Calculated properties

According to HSE06 on r2SCAN geometries, an O atom (bonded to 1 Ga and 3 Zn; 2.83 Å from the defect) at an O vacancy holding one H (charge -1; as H on metal; the missing O was bonded to 1 Ga and 3 Zn; nearest metals Zn at 1.5 Å, Zn at 1.6 Å, Zn at 1.8 Å, Zn at 2.0 Å and Zn at 3.3 Å) in amorphous Ga-Zn oxide (Ga:Zn = 1:2) (remark: such values missed their lab check; a learned potential made the glass; metals trap two of the electrons, and in HSE06 such forms are almost never as stable as charge +1) has a nuclear quadrupole coupling constant C_Q of ¹⁷O of -1.78 MHz. At the r²SCAN level, an O atom (bonded to 2 In and 2 Ga; 2.52 Å from the defect) at interstitial H (charge +1; as a hydroxyl; nearest metals Ga at 2.4 Å, In at 2.6 Å, In at 2.8 Å, Zn at 2.9 Å and Ga at 3.1 Å) in a-InGaZnO$_4$ obtained at a quenching rate of 270 K ps⁻¹ (remark: such values missed their lab check; a learned potential made the glass) shows a nuclear quadrupole coupling constant C_Q of ¹⁷O of -2.71 MHz and a η (EFG) of 0.61. At the HSE06 on r2SCAN geometries level, an O atom (bonded to 1 In, 1 Ga and 2 Zn; 3.82 Å from the defect) at an O vacancy holding one H (charge +1; as H on metal; the missing O was bonded to 3 Ga; nearest metals Ga at 1.8 Å, Ga at 2.3 Å, Ga at 2.8 Å, Ga at 3.0 Å and Ga at 3.1 Å) in In-Ga-Zn oxide (amorphous, 1:4:1 metal atomic ratio) (remark: such values missed their lab check; a learned potential made the glass) shows a nuclear quadrupole coupling constant C_Q of ¹⁷O of -3.00 MHz. According to r2SCAN with semicore states, an O atom (bonded to 1 In, 2 Ga and 1 Zn at 1.94 to 2.39 Å) in In-Ga-Zn oxide (amorphous, 2:1:1 metal atomic ratio) (pristine structure from quench run 4) (remark: such values missed their lab check; a learned potential made the glass) has a nuclear quadrupole coupling constant C_Q of ¹⁷O of -1.44 MHz. According to r²SCAN, an O atom (neighbours Ga at 1.93 Å (which has 3 O), Ga at 1.93 Å (6 O), In at 2.19 Å (6 O); 3.29 Å from the defect) at an O vacancy holding one H (charge -1; as H on metal; the missing O was bonded to 3 In and 1 Ga; nearest metals Ga at 1.7 Å, In at 1.8 Å, In at 2.5 Å, Ga at 3.6 Å and Ga at 3.7 Å) in indium gallium oxide (amorphous, 1 In per 1 Ga) (remark: such values missed their lab check; a learned potential made the glass; metals trap two of the electrons, and in HSE06 such forms are almost never as stable as charge +1) has a nuclear quadrupole coupling constant C_Q of ¹⁷O of -2.29 MHz and a η (EFG) of 0.86. According to HSE06 on r2SCAN geometries, an O atom (bonded to 4 Zn; 2.78 Å from the defect) at interstitial H (charge +1; as a hydroxyl; nearest metals Zn at 2.4 Å, Zn at 2.4 Å, Zn at 2.4 Å, Zn at 2.5 Å and Zn at 2.5 Å) in indium zinc oxide (amorphous, 1 In per 5 Zn) (remark: such values missed their lab check; a learned potential made the glass) has a nuclear quadrupole coupling constant C_Q of ¹⁷O of -3.46 MHz. According to r²SCAN, an O atom (bonded to 3 In and 1 Ga; 2.43 Å from the defect) at interstitial H (charge -1; as H on metal; nearest metals Ga at 1.8 Å, In at 1.9 Å, In at 2.7 Å, Ga at 2.9 Å and Ga at 3.4 Å) in indium gallium oxide (amorphous, 1 In per 2 Ga) (remark: such values missed their lab check; a learned potential made the glass; usually not the lowest form at this charge) has a nuclear quadrupole coupling constant C_Q of ¹⁷O of 1.58 MHz and a η (EFG) of 0.25. According to LAK on r2SCAN geometries, an O atom (bonded to 2 In and 2 Zn; 2.57 Å from the defect) at interstitial H (charge -1; as H on metal; nearest metals In at 2.0 Å, In at 2.1 Å, Zn at 2.4 Å, Zn at 2.6 Å and Zn at 2.7 Å) in indium zinc oxide (amorphous, 1 In per 3 Zn) (remark: such values missed their lab check; a learned potential made the glass; usually not the lowest form at this charge) has a nuclear quadrupole coupling constant C_Q of ¹⁷O of 3.39 MHz. According to HSE06 on r2SCAN geometries, an O atom (bonded to 1 In and 3 Zn; 2.71 Å from the defect) at interstitial H (charge -1; as H on metal; nearest metals Zn at 1.8 Å, In at 1.9 Å, Zn at 2.0 Å, Zn at 3.0 Å and In at 3.1 Å) in indium zinc oxide (amorphous, 1 In per 1 Zn) (remark: such values missed their lab check; a learned potential made the glass; it may ionize in a larger cell; usually not the lowest form at this charge) has a nuclear quadrupole coupling constant C_Q of ¹⁷O of 2.16 MHz. According to r2SCAN with semicore states, an O atom (bonded to 2 In and 1 Zn at 1.89 to 2.14 Å) in In-Ga-Zn oxide (amorphous, 4:1:1 metal atomic ratio) (pristine structure from quench run 4) (remark: such values missed their lab check; a learned potential made the glass) has a nuclear quadrupole coupling constant C_Q of ¹⁷O of 4.14 MHz. At the HSE06 on r2SCAN geometries level, an O atom (bonded to 4 In; 3.89 Å from the defect) at interstitial H (charge +1; as a hydroxyl; nearest metals In at 2.6 Å, In at 2.8 Å, In at 2.9 Å, In at 3.2 Å and In at 3.3 Å) in glassy In$_2$O$_3$ (remark: such values missed their lab check; a learned potential made the glass) shows a nuclear quadrupole coupling constant C_Q of ¹⁷O of -2.21 MHz. According to HSE06 on r2SCAN geometries, an O atom (bonded to 3 In; 3.66 Å from the defect) at an O vacancy (charge 0; the missing O was bonded to 3 In; nearest metals In at 1.3 Å, In at 1.9 Å, In at 2.5 Å, In at 3.6 Å and In at 3.6 Å) in amorphous In-Ga-Zn oxide (In:Ga:Zn = 10:1:1) (remark: such values missed their lab check; a learned potential made the glass; includes a lasting rearrangement of the glass) has a nuclear quadrupole coupling constant C_Q of ¹⁷O of 4.48 MHz. According to HSE06 on r2SCAN geometries, an O atom (bonded to 3 In at 2.03 to 2.23 Å) in In-Ga-Zn oxide (amorphous, 5:1:6 metal atomic ratio) (pristine structure from quench run 2) (remark: such values missed their lab check; a learned potential made the glass) has a nuclear quadrupole coupling constant C_Q of ¹⁷O of 5.67 MHz. According to HSE06 on r2SCAN geometries, an O atom (bonded to 2 In and 2 Zn; to 2 In and 1 Zn without the defect; 3.46 Å from the defect) at an O vacancy holding one H (charge -1; as H on metal; the missing O was bonded to 1 In, 1 Ga and 2 Zn; nearest metals Zn at 1.6 Å, In at 1.6 Å, Zn at 2.1 Å, Zn at 2.4 Å and Ga at 2.9 Å) in In-Ga-Zn oxide (amorphous, 1:1:4 metal atomic ratio) (remark: such values missed their lab check; a learned potential made the glass; it may ionize in a larger cell; metals trap two of the electrons, and in HSE06 such forms are almost never as stable as charge +1; the sign means little, as η is near 1) has a nuclear quadrupole coupling constant C_Q of ¹⁷O of 1.53 MHz. According to r²SCAN, an O atom (bonded to 1 Ga and 2 Zn at 1.86 to 1.97 Å) in In-Ga-Zn oxide (amorphous, 2:2:1 metal atomic ratio) (pristine structure from quench run 5) (remark: such values missed their lab check; a learned potential made the glass) has a nuclear quadrupole coupling constant C_Q of ¹⁷O of 2.89 MHz and a η (EFG) of 0.72. According to r²SCAN, an O atom (bonded to 1 In, 1 Ga and 1 Zn at 1.81 to 2.08 Å) in In-Ga-Zn oxide (amorphous, 2:1:2 metal atomic ratio) (pristine structure from quench run 2) (remark: such values missed their lab check; a learned potential made the glass) has a nuclear quadrupole coupling constant C_Q of ¹⁷O of 4.06 MHz and a η (EFG) of 0.51.